Computed values

1. Sc4AsSe4 [I4/m]: PBEsol single-crystal elastic constant C33 174.3 GPa, single-crystal elastic constant C44 33.99 GPa, Poisson's ratio νH in the Hill approximation 0.225, polycrystalline longitudinal sound velocity 5.149 km/s, transverse wave speed cT in a polycrystalline solid 3.068 km/s, θD from the mean sound velocity 363.3 K
2. RhPdBi4 [P4/mmm]: PBEsol single-crystal elastic constant C33 143.5 GPa, single-crystal elastic constant C44 20.11 GPa, Poisson's ratio νH in the Hill approximation 0.365, polycrystalline longitudinal sound velocity 3.323 km/s, transverse wave speed cT in a polycrystalline solid 1.532 km/s, θD from the mean sound velocity 175.8 K
3. Ti8C4NO3 [R-3m]: PBEsol single-crystal elastic constant C33 450.4 GPa, single-crystal elastic constant C44 177.4 GPa, Poisson's ratio νH in the Hill approximation 0.230
4. Ba6PtNi [P-31c]: PBEsol single-crystal elastic constant C33 32.01 GPa, single-crystal elastic constant C44 8.95 GPa, Poisson's ratio νH in the Hill approximation 0.250, polycrystalline longitudinal sound velocity 2.349 km/s, transverse wave speed cT in a polycrystalline solid 1.356 km/s, θD from the mean sound velocity 125.8 K
5. Sr4Mg3 [I4/mmm]: LDA single-crystal elastic constant C33 26.62 GPa, single-crystal elastic constant C44 16.47 GPa, Poisson's ratio νH in the Hill approximation 0.262, polycrystalline longitudinal sound velocity 3.522 km/s, transverse wave speed cT in a polycrystalline solid 1.999 km/s, θD from the mean sound velocity 200.2 K
6. Hf4GaGeC2 [P-6m2]: PBEsol single-crystal elastic constant C33 279.8 GPa, single-crystal elastic constant C44 114.5 GPa, Poisson's ratio νH in the Hill approximation 0.220, polycrystalline longitudinal sound velocity 5.103 km/s, transverse wave speed cT in a polycrystalline solid 3.057 km/s, θD from the mean sound velocity 402.1 K
7. Pt4GaSn [P4/mmm]: PBEsol single-crystal elastic constant C33 193.6 GPa, single-crystal elastic constant C44 48.45 GPa, Poisson's ratio νH in the Hill approximation 0.403
8. Cs2HfBrCl4I [I4mm]: PBEsol single-crystal elastic constant C33 14.47 GPa, single-crystal elastic constant C44 7.07 GPa, Γ-point frequency of the computational cell's topmost phonon branch 306.9 cm⁻¹, mixing energy relative to Cs2HfBr5I and Cs2HfCl5I in the I4mm structure -0.368 meV per atom, Poisson's ratio νH in the Hill approximation 0.262, polycrystalline longitudinal sound velocity 2.082 km/s